Computed values

ScTi3 (P63/mmc, no. 194) by r²SCAN -> D(E) averaged from about 0.4 eV below to about 0.4 eV above E_F 1.128 states/eV per atom
Pd3Se4 (R-3m, no. 166), neutral selenium vacancy (VSe) (site 2 of 2), 28-atom host supercell by rVV10 -> D(E) averaged from about 0.4 eV below to about 0.4 eV above E_F 0.444 states/eV per atom
Ti2Ta2Co (I4/mmm) by r²SCAN (remark: doubtful: the average over energy may be far from the value at the Fermi level itself, and can even change the other way) -> D(E) averaged from about 0.4 eV below to about 0.4 eV above E_F 1.023 states/eV per atom
CuAl4 (I4/mmm), neutral O interstitial, 25-atom cell by GGA-PBEsol (remark: doubtful: the k-mesh, or the interpolation on it, may be too coarse) -> D(E) averaged from about 0.4 eV below to about 0.4 eV above E_F 0.318 states/eV per atom
TaW (P-1, no. 2), neutral tungsten vacancy (VW) (site 3 of 4), 32-atom host supercell by HSE -> D(E) averaged from about 0.4 eV below to about 0.4 eV above E_F 0.634 states/eV per atom
HfTe (P-6m2, no. 187), neutral hafnium interstitial (Hf_i), 36-atom host supercell by GGA-PBEsol -> D(E) averaged from about 0.4 eV below to about 0.4 eV above E_F 0.371 states/eV per atom
La3NTeSe (P21/m, no. 11) by HSE03 -> D(E) averaged from about 0.4 eV below to about 0.4 eV above E_F 0.395 states/eV per atom
NbWMoS6 (P3m1) by LDA -> D(E) averaged from about 0.4 eV below to about 0.4 eV above E_F 0.260 states/eV per atom
AgInSn2 (P4/mmm) by rev-vdW-DF2 -> D(E) averaged from about 0.4 eV below to about 0.4 eV above E_F 0.392 states/eV per atom
RhPtPdSn (Pmmm, no. 47) by TM -> D(E) averaged from about 0.4 eV below to about 0.4 eV above E_F 0.768 states/eV per atom
La6BiO12 (R-3, no. 148), chlorine atom occupying an oxygen lattice site (ClO) (next to 1 Bi), 1/24 substitution by SG4 -> D(E) averaged from about 0.4 eV below to about 0.4 eV above E_F 0.725 states/eV per atom
ZrMoSi4C6 (Pmm2), Sc substituting for Zr, 1 in 4 by GGA-PBEsol -> D(E) averaged from about 0.4 eV below to about 0.4 eV above E_F 0.204 states/eV per atom
Sc2Pd4ZnIn (R-3m, no. 166), tantalum atom occupying a scandium lattice site (TaSc), 1/8 substitution by HSE -> D(E) averaged from about 0.4 eV below to about 0.4 eV above E_F 0.422 states/eV per atom
CsCl-type RhGa, neutral antisite rhodium on the gallium sublattice (RhGa), 32-atom host supercell by GGA-PBEsol -> D(E) averaged from about 0.4 eV below to about 0.4 eV above E_F 0.436 states/eV per atom
A15 Mo3Sn (Pm-3n), Ga substituting for Sn, 1 in 8 by GGA-PBEsol -> D(E) averaged from about 0.4 eV below to about 0.4 eV above E_F 0.561 states/eV per atom
La2TiRh4Si3 (C222, no. 21), arsenic atom occupying a silicon lattice site (AsSi) (4-fold site), 1/9 substitution by SOGGA -> D(E) averaged from about 0.4 eV below to about 0.4 eV above E_F 0.671 states/eV per atom